NaLi(N3)2 (space group C2/m), no spin; r2SCAN; compression modulus: 32 GPa
MoNiSi (space group P-62m); r2SCAN; compression modulus: 246 GPa
MgTi2CrPd2 (space group P4/mmm); r2SCAN; compression modulus: 113 GPa
ScRe2 (space group P63/mmc); PBE; compression modulus: 225 GPa
Mg6Bi2PN (space group Fm-3m); r²SCAN+rVV10; compression modulus: 67 GPa
Hf2Ir2PbBi (space group P-4m2); r2SCAN; compression modulus: 148 GPa
DyMg7 (space group Fm-3m), spin polarization neglected; PBE; compression modulus: 36 GPa
B11 TiAu; r2SCAN; compression modulus: 156 GPa
majindeite (Mg2Mo3O8); r²SCAN+U; compression modulus: 179 GPa
YCoTe (space group F-43m); r²SCAN+rVV10; compression modulus: 109 GPa
CsIr2Ge2 (space group I4/mmm); r2SCAN; compression modulus: 42 GPa
Na4Ti11O24 (space group P2_1/m); r²SCAN+rVV10; compression modulus: 62 GPa
IrBe (space group P2_13); PBE; compression modulus: 236 GPa
HfOs (space group Pm-3m); r2SCAN; compression modulus: 237 GPa
Th3Be2Ge2C (space group R-3m); r2SCAN; compression modulus: 120 GPa
stibioclaudetite (SbAsO3) (space group P2_1/c); r²SCAN+rVV10; compression modulus: 24 GPa
Zr2MnIrSi2 (space group Pmc2_1); r2SCAN; compression modulus: 169 GPa
C15 SrPt2; r2SCAN; compression modulus: 131 GPa
brannerite-type magnesium metavanadate; r2SCAN; compression modulus: 59 GPa
PrNi2 (space group Fd-3m); PBE; compression modulus: 106 GPa
NdCoGa (space group Pnma); PBE; compression modulus: 85 GPa
LaV2B6 (space group Immm); r2SCAN; compression modulus: 220 GPa
TlSbS2 (space group P-1), no spin; r²SCAN+rVV10; compression modulus: 24 GPa
Fe8Zn2C (space group Cmmm); r2SCAN; compression modulus: 158 GPa
KMgAlF6 (space group F-43m); r2SCAN; compression modulus: 92 GPa
Li5AlO4 (space group Pmmn); PBE; compression modulus: 80 GPa
Cs2AgTaS4 (space group Fddd); r²SCAN+rVV10; compression modulus: 19 GPa
K2Hg3Se4 (space group Pbcn); r²SCAN+rVV10; compression modulus: 27 GPa
Li3LaBi2 (space group P-3m1); r²SCAN+rVV10; compression modulus: 40 GPa
Ce3V2N7 (space group I4/mmm); r2SCAN; compression modulus: 216 GPa
CaPb (space group Cmcm); r2SCAN; compression modulus: 36 GPa
TaV3Re4 (space group Im-3m); r2SCAN; compression modulus: 300 GPa